When the gas-phase reaction ReCp(CO)2(PMe3) → ReCp(CO)(PMe3) + CO is calculated with a collision-limit estimate on CCSD(T)//PBE0-D3(BJ) (remark: not checked against measurements; a ground state's spin is unsure), the log10 of an upper bound on the high-pressure rate constant in s⁻¹ (200 °C) is -14.3, the log10 of an upper bound on the high-pressure rate constant in s⁻¹ (300 °C) is -8.6 and the log10 of an upper bound on the high-pressure rate constant in s⁻¹ (400 °C) is -4.6.
We ran a collision-limit estimate on r2SCAN-D4//PBE0-D3(BJ) on the gas-phase reaction Zn(hmds)2 → Zn(hmds) + hmds (hmds: bis(trimethylsilyl)amido) (remark: not checked against measurements) and found that its log10 of an upper bound on the high-pressure rate constant in s⁻¹ (200 °C) is -20.9, its log10 of an upper bound on the high-pressure rate constant in s⁻¹ (300 °C) is -13.5 and its log10 of an upper bound on the high-pressure rate constant in s⁻¹ (400 °C) is -8.3.
When the gas-phase reaction Co(CO)2(NO)(SMe2) → Co(CO)2(NO) + Me2S is calculated with a collision-limit estimate on ωB97M-V//PBE0-D3(BJ) (remark: not checked against measurements; spin-contaminated), the log10 of an upper bound on the high-pressure rate constant in s⁻¹ (200 °C) is 7.4, the log10 of an upper bound on the high-pressure rate constant in s⁻¹ (300 °C) is 9.4 and the log10 of an upper bound on the high-pressure rate constant in s⁻¹ (400 °C) is 10.8.
When the gas-phase reaction Hf(NMe2)3(OCH2CF3) → Hf(NMe2)3 + OCH2CF3 is calculated with a collision-limit estimate on PBE0-D3(BJ) (remark: not checked against measurements), the log10 of an upper bound on the high-pressure rate constant in s⁻¹ (200 °C) is -35.4, the log10 of an upper bound on the high-pressure rate constant in s⁻¹ (300 °C) is -25.7 and the log10 of an upper bound on the high-pressure rate constant in s⁻¹ (400 °C) is -18.9.
We ran a collision-limit estimate on r2SCAN-D4//PBE0-D3(BJ) on the gas-phase reaction RuCp(dmpd) → Ru(dmpd) + Cp (dmpd: 2,4-dimethylpentadienyl) (remark: not checked against measurements) and found that its log10 of an upper bound on the high-pressure rate constant in s⁻¹ (200 °C) is -34.4, its log10 of an upper bound on the high-pressure rate constant in s⁻¹ (300 °C) is -24.7 and its log10 of an upper bound on the high-pressure rate constant in s⁻¹ (400 °C) is -17.8.
When the gas-phase reaction PCl2 → PCl + Cl is calculated with a collision-limit estimate on r2SCAN-D4//PBE0-D3(BJ) (remark: not checked against measurements), the log10 of an upper bound on the high-pressure rate constant in s⁻¹ (200 °C) is -20.5, the log10 of an upper bound on the high-pressure rate constant in s⁻¹ (300 °C) is -14.2 and the log10 of an upper bound on the high-pressure rate constant in s⁻¹ (400 °C) is -9.7.
We ran a collision-limit estimate on PBE0-D3(BJ) on the gas-phase reaction [GaMe2I]2 → 2 GaMe2I (remark: not checked against measurements) and found that its log10 of an upper bound on the high-pressure rate constant in s⁻¹ (200 °C) is 8.1, its log10 of an upper bound on the high-pressure rate constant in s⁻¹ (300 °C) is 9.9 and its log10 of an upper bound on the high-pressure rate constant in s⁻¹ (400 °C) is 11.2.
When the gas-phase reaction Sb(CF3)Cl2 → SbCl2 + CF3 is calculated with a collision-limit estimate on r2SCAN-D4//PBE0-D3(BJ) (remark: not checked against measurements), the log10 of an upper bound on the high-pressure rate constant in s⁻¹ (200 °C) is -3.3, the log10 of an upper bound on the high-pressure rate constant in s⁻¹ (300 °C) is 0.6 and the log10 of an upper bound on the high-pressure rate constant in s⁻¹ (400 °C) is 3.3.
When the gas-phase reaction Ir(tfac)3 → Ir(tfac)2 + tfac (tfac: trifluoroacetylacetonato) is calculated with a collision-limit estimate on r2SCAN-D4//PBE0-D3(BJ) (remark: not checked against measurements), the log10 of an upper bound on the high-pressure rate constant in s⁻¹ (200 °C) is -14.4, the log10 of an upper bound on the high-pressure rate constant in s⁻¹ (300 °C) is -8.1 and the log10 of an upper bound on the high-pressure rate constant in s⁻¹ (400 °C) is -3.7.
When the gas-phase reaction WO2Et2 → WO2Et + Et is calculated with a collision-limit estimate on ωB97M(2)//PBE0-D3(BJ) (remark: not checked against measurements), the log10 of an upper bound on the high-pressure rate constant in s⁻¹ (200 °C) is -15.4, the log10 of an upper bound on the high-pressure rate constant in s⁻¹ (300 °C) is -9.3 and the log10 of an upper bound on the high-pressure rate constant in s⁻¹ (400 °C) is -5.0.
When the gas-phase reaction ZnCl → Zn + Cl is calculated with a collision-limit estimate on ωB97M(2)//PBE0-D3(BJ) (remark: not checked against measurements), the log10 of an upper bound on the high-pressure rate constant in s⁻¹ (200 °C) is -9.0, the log10 of an upper bound on the high-pressure rate constant in s⁻¹ (300 °C) is -5.0 and the log10 of an upper bound on the high-pressure rate constant in s⁻¹ (400 °C) is -2.1.
When the gas-phase reaction Co(CO)3(NO) → Co(CO)2(NO) + CO is calculated with a collision-limit estimate on PBE0-D3(BJ) (remark: not checked against measurements; the functionals disagree widely), the log10 of an upper bound on the high-pressure rate constant in s⁻¹ (200 °C) is 2.9, the log10 of an upper bound on the high-pressure rate constant in s⁻¹ (300 °C) is 5.7 and the log10 of an upper bound on the high-pressure rate constant in s⁻¹ (400 °C) is 7.6.